First-principles data

- LuPdGa2 (Cmcm), r2SCAN structure, axes a < c < b: PBEsol ρλ along the a axis at constant λ 13.3 ×10⁻¹⁶ Ω m², product of bulk resistivity and electron mean free path for current along b, with constant mean free path 17.2 ×10⁻¹⁶ Ω m², ρ₀λ product along c (constant mean free path approximation) 16.1 ×10⁻¹⁶ Ω m², ρλ product (constant mean free path, from the direction-averaged conductivity) 15.3 ×10⁻¹⁶ Ω m²
- antiperovskite La3AlN (Pm-3m), r2SCAN structure: PBEsol (remark: without dispersion, so weakly bound layers or chains may lie too far apart) resistivity–mean free path product, constant-λ approximation 19.4 ×10⁻¹⁶ Ω m²
- B2 nickel beryllide: LAK (remark: not checked against measurements; the lattice has imaginary phonons at 295 K in one or more functionals) resistivity–mean free path product, constant-λ approximation 8.64 ×10⁻¹⁶ Ω m²
- LuCoGe2 (Cmcm), r2SCAN structure, axes a < c < b: LAK ρλ along the a axis at constant λ 11.4 ×10⁻¹⁶ Ω m², product of bulk resistivity and electron mean free path for current along b, with constant mean free path 39.0 ×10⁻¹⁶ Ω m², ρ₀λ product along c (constant mean free path approximation) 8.85 ×10⁻¹⁶ Ω m², ρλ product (constant mean free path, from the direction-averaged conductivity) 13.2 ×10⁻¹⁶ Ω m²
- ditungsten boride (W2B) (I4/mcm), structure optimized with r2SCAN: PBEsol (remark: the lattice has imaginary phonons at 295 K in one or more functionals) ρλ along the a axis at constant λ 8.59 ×10⁻¹⁶ Ω m², ρ₀λ product along c (constant mean free path approximation) 6.90 ×10⁻¹⁶ Ω m², ρλ product (constant mean free path, from the direction-averaged conductivity) 7.94 ×10⁻¹⁶ Ω m²
- Ag2ScAl (Fm-3m), r2SCAN structure: r2SCAN resistivity–mean free path product, constant-λ approximation 14.2 ×10⁻¹⁶ Ω m²
- LiPt7 (Fm-3m), structure optimized with r2SCAN: HSE06 resistivity–mean free path product, constant-λ approximation 6.06 ×10⁻¹⁶ Ω m²
- hcp titanium: r2SCAN (remark: not checked against measurements; the lattice has imaginary phonons at 295 K in one or more functionals) ρλ along the a axis at constant λ 12.9 ×10⁻¹⁶ Ω m², ρ₀λ product along c (constant mean free path approximation) 10.3 ×10⁻¹⁶ Ω m², directionally averaged resistivity–mean free path product, constant-λ approximation 11.9 ×10⁻¹⁶ Ω m²
- SrRu4Sb12 (Im-3), r2SCAN structure: HSE06 resistivity–mean free path product, constant-λ approximation 64.0 ×10⁻¹⁶ Ω m²
- YMgCu4 (F-43m): PBEsol (remark: not checked against measurements) resistivity–mean free path product, constant-λ approximation 12.8 ×10⁻¹⁶ Ω m²
- ScNi (Pm-3m), structure optimized with r2SCAN: LAK resistivity–mean free path product, constant-λ approximation 7.14 ×10⁻¹⁶ Ω m²
- YCoGa5 (P4/mmm), structure optimized with r2SCAN: PBEsol ρλ along the a axis at constant λ 13.7 ×10⁻¹⁶ Ω m², ρ₀λ product along c (constant mean free path approximation) 24.5 ×10⁻¹⁶ Ω m², ρλ product (constant mean free path, from the direction-averaged conductivity) 16.1 ×10⁻¹⁶ Ω m²
- Au3Cd (Pm-3m): HSE06 (remark: not checked against measurements) resistivity–mean free path product, constant-λ approximation 8.89 ×10⁻¹⁶ Ω m²
- YAgSn (P6_3mc), structure optimized with r2SCAN: LAK ρλ along the a axis at constant λ 67.1 ×10⁻¹⁶ Ω m², ρ₀λ product along c (constant mean free path approximation) 140 ×10⁻¹⁶ Ω m², ρλ product (constant mean free path, from the direction-averaged conductivity) 81.1 ×10⁻¹⁶ Ω m²
- MnP-type rhodium monoarsenide, structure optimized with r2SCAN, axes chosen so that c > a > b: HSE06 ρλ along the a axis at constant λ 31.4 ×10⁻¹⁶ Ω m², product of bulk resistivity and electron mean free path for current along b, with constant mean free path 19.7 ×10⁻¹⁶ Ω m², ρ₀λ product along c (constant mean free path approximation) 17.2 ×10⁻¹⁶ Ω m², ρλ product (constant mean free path, from the direction-averaged conductivity) 21.3 ×10⁻¹⁶ Ω m²
- Ru7B3 (P63mc), r2SCAN structure: r2SCAN+SOC ρλ along the a axis at constant λ 17.5 ×10⁻¹⁶ Ω m², ρ₀λ product along c (constant mean free path approximation) 12.5 ×10⁻¹⁶ Ω m², ρλ product (constant mean free path, from the direction-averaged conductivity) 15.4 ×10⁻¹⁶ Ω m²
- ZrBe2 (P6/mmm): r2SCAN (remark: not checked against measurements; the lattice has imaginary phonons at 295 K in one or more functionals) ρλ along the a axis at constant λ 12.4 ×10⁻¹⁶ Ω m², ρ₀λ product along c (constant mean free path approximation) 6.80 ×10⁻¹⁶ Ω m², directionally averaged resistivity–mean free path product, constant-λ approximation 9.74 ×10⁻¹⁶ Ω m²
- Ti2C (Fd-3m), r2SCAN structure: HSE06 resistivity–mean free path product, constant-λ approximation 27.7 ×10⁻¹⁶ Ω m²
- PtTe (R-3m), structure optimized with r2SCAN: HSE06 (remark: without dispersion, so weakly bound layers or chains may lie too far apart) ρλ along the a axis at constant λ 10.5 ×10⁻¹⁶ Ω m², ρ₀λ product along c (constant mean free path approximation) 20.0 ×10⁻¹⁶ Ω m², ρλ product (constant mean free path, from the direction-averaged conductivity) 12.4 ×10⁻¹⁶ Ω m²
- rutile iridium dioxide, structure optimized with r2SCAN: PBEsol ρλ along the a axis at constant λ 10.7 ×10⁻¹⁶ Ω m², ρ₀λ product along c (constant mean free path approximation) 15.5 ×10⁻¹⁶ Ω m², ρλ product (constant mean free path, from the direction-averaged conductivity) 11.9 ×10⁻¹⁶ Ω m²
- SnTa3S6 (P63/mcm), r2SCAN structure: r2SCAN+SOC ρλ along the a axis at constant λ 26.4 ×10⁻¹⁶ Ω m², ρ₀λ product along c (constant mean free path approximation) 598 ×10⁻¹⁶ Ω m², ρλ product (constant mean free path, from the direction-averaged conductivity) 38.7 ×10⁻¹⁶ Ω m²
- Os2B3 (P63/mmc), r2SCAN structure: r2SCAN ρλ along the a axis at constant λ 13.5 ×10⁻¹⁶ Ω m², ρ₀λ product along c (constant mean free path approximation) 23.9 ×10⁻¹⁶ Ω m², ρλ product (constant mean free path, from the direction-averaged conductivity) 15.8 ×10⁻¹⁶ Ω m²
- m-tantalum trisulfide, structure optimized with r2SCAN, axes chosen so that c > a > b: LAK (remark: without dispersion, so weakly bound layers or chains may lie too far apart) ρλ product (constant mean free path, from the direction-averaged conductivity) 66.8 ×10⁻¹⁶ Ω m²
- LiZnGe (P-6m2), structure optimized with r2SCAN: HSE06 ρλ along the a axis at constant λ 20.2 ×10⁻¹⁶ Ω m², ρ₀λ product along c (constant mean free path approximation) 52.1 ×10⁻¹⁶ Ω m², ρλ product (constant mean free path, from the direction-averaged conductivity) 25.4 ×10⁻¹⁶ Ω m²
- full-Heusler Ni2HfSn (Fm-3m), structure optimized with r2SCAN: PBEsol resistivity–mean free path product, constant-λ approximation 13.3 ×10⁻¹⁶ Ω m²
- Ta3Al2C (P4_132), structure optimized with r2SCAN: HSE06 resistivity–mean free path product, constant-λ approximation 35.3 ×10⁻¹⁶ Ω m²
- β1-Cu3Al (Fm-3m), structure optimized with r2SCAN: LAK (remark: the lattice has imaginary phonons at 295 K in one or more functionals) resistivity–mean free path product, constant-λ approximation 7.19 ×10⁻¹⁶ Ω m²
- Ba2NiSi3 (P-62m), structure optimized with r2SCAN: PBEsol ρλ along the a axis at constant λ 56.4 ×10⁻¹⁶ Ω m², ρ₀λ product along c (constant mean free path approximation) 13.7 ×10⁻¹⁶ Ω m², ρλ product (constant mean free path, from the direction-averaged conductivity) 27.7 ×10⁻¹⁶ Ω m²
- ScPdSi (Pnma), structure optimized with r2SCAN, axes chosen so that c > a > b: HSE06 ρλ along the a axis at constant λ 34.2 ×10⁻¹⁶ Ω m², product of bulk resistivity and electron mean free path for current along b, with constant mean free path 9.63 ×10⁻¹⁶ Ω m², ρ₀λ product along c (constant mean free path approximation) 43.6 ×10⁻¹⁶ Ω m², ρλ product (constant mean free path, from the direction-averaged conductivity) 19.2 ×10⁻¹⁶ Ω m²
- HfRhSn (P-62m), structure optimized with r2SCAN: r2SCAN+SOC ρλ along the a axis at constant λ 344 ×10⁻¹⁶ Ω m², ρ₀λ product along c (constant mean free path approximation) 10.4 ×10⁻¹⁶ Ω m², ρλ product (constant mean free path, from the direction-averaged conductivity) 29.4 ×10⁻¹⁶ Ω m²
- ZrCu5 (F-43m), structure optimized with r2SCAN: PBEsol resistivity–mean free path product, constant-λ approximation 11.1 ×10⁻¹⁶ Ω m²
- ZrNiGa (P-62m): PBEsol (remark: not checked against measurements; the phonons aren't converged; the lattice has imaginary phonons at 295 K in one or more functionals) ρλ along the a axis at constant λ 144 ×10⁻¹⁶ Ω m², ρ₀λ product along c (constant mean free path approximation) 9.14 ×10⁻¹⁶ Ω m², directionally averaged resistivity–mean free path product, constant-λ approximation 24.3 ×10⁻¹⁶ Ω m²